Computed values

DFT (r2SCAN) run on YCuOS in P4/nmm finished: mean atomic volume = 15.1 A^3/atom
r2SCAN+rVV10 run on K2SrThSe4 in P2/m finished: mean atomic volume = 31.6 A^3/atom
DFT (r2SCAN) run on YRh2In2 in P2_1/m finished: mean atomic volume = 20.5 A^3/atom
DFT (r2SCAN) run on Mg4Rh2CuAu in R-3m finished: mean atomic volume = 15.3 A^3/atom